Simulation summary

compound  system  theory  remark  result
amorphous indium zinc oxide with an atomic In:Zn ratio of 2:1  In atom (bonded to 6 O at 2.14 to 2.40 Å), defect-free, quenched sample 7  r²SCAN  such values missed their lab check, which had only other elements; a learned potential made the glass  ¹¹⁵In NQCC (C_Q) 170 MHz; asymmetry parameter η of the electric field gradient tensor 0.30
amorphous InGaZnO_x (In/Ga/Zn molar ratio 2/1/2)  In atom (bonded to 5 O; 3.19 Å from the defect) at an O vacancy (charge +2; the missing O was bonded to 2 In, 1 Ga and 1 Zn; nearest metals Ga at 2.1 Å, Zn at 2.4 Å, In at 2.4 Å, In at 2.7 Å and Ga at 3.0 Å)  r²SCAN  such values missed their lab check, which had only other elements; a learned potential made the glass; includes a lasting rearrangement of the glass; the sign means little, as η is near 1  ¹¹⁵In NQCC (C_Q) 178 MHz; asymmetry parameter η of the electric field gradient tensor 0.91
amorphous In-Ga-Zn oxide (In:Ga:Zn = 2:3:1)  In atom (bonded to 5 O at 1.98 to 2.47 Å), defect-free, quenched sample 6  r²SCAN  such values missed their lab check, which had only other elements; a learned potential made the glass  ¹¹⁵In NQCC (C_Q) -403 MHz; asymmetry parameter η of the electric field gradient tensor 0.43
amorphous InGaZnO_x (In/Ga/Zn molar ratio 10/1/1)  In atom (bonded to 6 O; 3.90 Å from the defect) at an O vacancy (charge 0; the missing O was bonded to 4 In; nearest metals In at 1.4 Å, In at 2.1 Å, In at 2.2 Å, In at 2.5 Å and In at 3.8 Å)  r²SCAN  such values missed their lab check, which had only other elements; a learned potential made the glass; it may ionize in a larger cell  ¹¹⁵In NQCC (C_Q) -192 MHz; asymmetry parameter η of the electric field gradient tensor 0.56
amorphous In-Ga-Zn oxide (In:Ga:Zn = 1:1:2)  In atom (bonded to 5 O at 2.07 to 2.19 Å), defect-free, quenched sample 8  HSE06 on r2SCAN geometries  such values missed their lab check, which had only other elements; a learned potential made the glass  ¹¹⁵In NQCC (C_Q) -184 MHz
amorphous indium zinc oxide with an atomic In:Zn ratio of 1:2  In atom (bonded to 6 O; 3.93 Å from the defect) at an O vacancy holding one H (charge +1; as H on metal; the missing O was bonded to 2 In and 2 Zn; nearest metals Zn at 2.0 Å, In at 2.1 Å, Zn at 2.1 Å, In at 2.5 Å and Zn at 2.9 Å)  HSE06 on r2SCAN geometries  such values missed their lab check, which had only other elements; a learned potential made the glass  ¹¹⁵In NQCC (C_Q) 103 MHz
amorphous indium gallium oxide with an atomic In:Ga ratio of 1:1  In atom (bonded to 6 O at 2.07 to 2.32 Å), defect-free, quenched sample 5  r²SCAN  such values missed their lab check, which had only other elements; a learned potential made the glass  ¹¹⁵In NQCC (C_Q) -280 MHz; asymmetry parameter η of the electric field gradient tensor 0.64
amorphous In-Ga-Zn oxide (In:Ga:Zn = 4:1:1)  In atom (neighbours O at 2.03, 2.08, 2.09 and 2.10 Å; nearest metal In at 3.13 Å; 2.41 Å from the defect) at an O vacancy (charge +2; the missing O was bonded to 4 In; nearest metals In at 2.2 Å, In at 2.4 Å, In at 2.5 Å, In at 2.7 Å and In at 3.6 Å)  r²SCAN  such values missed their lab check, which had only other elements; a learned potential made the glass  ¹¹⁵In NQCC (C_Q) -200 MHz; asymmetry parameter η of the electric field gradient tensor 0.65